MACE-MPA-0 (machine-learned potential) run on TaNbCo4 (P-3m1), P-3m1 order with 38% unlike pairs finished: total-energy difference E − E(ordered P63mc) = 3.247 meV per atom
rev-vdW-DF2 run on ordered GaTe0.5Se0.5 (P-3m1), P-3m1 order with 17% unlike pairs finished: total-energy difference E − E(ordered P63mc) = 0.125 meV per atom
DFT-PBEsol run on GaAl2Sb3 (P3m1), P3m1 order with 33% unlike pairs finished: total-energy difference E − E(ordered P63mc) = -0.079 meV per atom
DFT-r2SCAN run on SrCaNI (P-6m2), P3m1 order with 0% unlike pairs finished: total-energy difference E − E(ordered P63mc) = 0.776 meV per atom